Simulation summary

We ran r2SCAN meta-GGA on tetragonal V$_{4}$Mo$_{3}$Fe (P4/mmm, no. 123) (remark: doubtful) and found that its magnetization M is 0.06 μB per atom.
When orthorhombic FeCo$_{10}$Ni (Pmm2, no. 25) (at a pressure of 10 GPa) is calculated with HSEsol, the magnetization M is 1.81 μB per atom.
We ran PBEsol+SOC on tetragonal CrPt$_{4}$Zn (P4/mmm, no. 123) (remark: not the ground state) and found that its magnetization M is 0.06 μB per atom.
When orthorhombic GaVSe$_{4}$ (P2$_{1}$2$_{1}$2, no. 18) is calculated with r2SCAN meta-GGA, the magnetization M is 0.29 μB per atom.
We ran r2SCAN+D3(BJ) on trigonal TiReS$_{4}$ (P-3m1, no. 164) and found that its magnetization M is 0.08 μB per atom.
When orthorhombic VMnIrRh (Pmmm, no. 47) is calculated with v2-sregTM (remark: doubtful), the magnetization M is 0.42 μB per atom.
When tetragonal VPd$_{7}$Ge$_{2}$ (I4/mmm, no. 139) is calculated with DFT (PBEsol), the magnetization M is 0.13 μB per atom.
When cubic GdSn (Pm-3m, no. 221) is calculated with PBEsol+SOC, the magnetization M is 3.57 μB per atom.